Computed values

Dy3Pt5Ga6 (space group Pmmn) by r2SCAN+DMFT at 600 K with a fixed double counting (remark: with mostly assumed scattering) -> electronic contribution to the thermal conductivity of the paramagnetic phase at 600 K (DMFT) 32.4 W/m·K
CuZn2AlSe4 (space group I-42m) by hybrid DFT (HSE06) -> theoretical min. direct gap 2.24 eV, theoretical Eg (with SOC) 2.18 eV
strontium scandate (space group Fd-3m) by hybrid DFT (HSE06) -> lattice contribution to the a-axis thermal conductivity at 300 K (HSE06 + BTE) 8.10 W/m·K, κL along b at 300 K (BTE, HSE06) 8.10 W/m·K, BTE-predicted c-direction phonon thermal conductivity κph at 300 K in HSE06 8.10 W/m·K, phonon mean free path at 50% cumulative lattice thermal conductivity at 300 K (BTE, HSE06) 36.2 nm, mean lattice contribution to the thermal conductivity at 300 K with all elements monoisotopic (Boltzmann equation, HSE06) 8.12 W/m·K, fraction of the scattering of heat-carrying phonons arising from four-phonon (4ph) processes in an HSE06 Boltzmann transport calculation at 300 K 3.7 %
TaV5C4 (space group C2/m) by DFT (r2SCAN) -> magnetic moment 0.00 Bohr magnetons per atom